Q: What does r2SCAN+rVV10 give for tetragonal Ag2(SH)Cl (P4mm)?
A: The EFG V_zz (S) is 12.7 ×10²¹ V/m², the electric field gradient asymmetry η at the sulfur nucleus is 0.00, the magnitude of C_Q(S) is 21.3 MHz, the highest pure quadrupole resonance frequency of sulfur is 10.7 MHz, the EFG V_zz (Cl) is -3.67 ×10²¹ V/m² and the electric field gradient asymmetry η at the chlorine nucleus is 0.00.

Task: estimate the DFT (r2SCAN) result for rhombohedral La2Co15Cu2 (R-3m).
Answer: EFG V_zz (La) 7.07 ×10²¹ V/m², electric field gradient asymmetry η at the lanthanum nucleus 0.00, magnitude of C_Q(La) 35.2 MHz, highest pure quadrupole resonance frequency of lanthanum 7.55 MHz, EFG V_zz (Cu) 2.55 ×10²¹ V/m² and electric field gradient asymmetry η at the copper nucleus 0.00

Q: What does r2SCAN+rVV10 give for C16H12ClNOS (P-1)?
A: The EFG V_zz (Cl) is 34.3 ×10²¹ V/m², the electric field gradient asymmetry η at the chlorine nucleus is 0.14, the magnitude of C_Q(Cl) is 67.7 MHz and the highest pure quadrupole resonance frequency of chlorine is 33.9 MHz.

Q: What does r2SCAN+rVV10 give for orthorhombic Ba2PbPuS5 (Cmc2_1)?
A: The EFG V_zz (Pb) is -25.2 ×10²¹ V/m² and the electric field gradient asymmetry η at the lead nucleus is 0.89.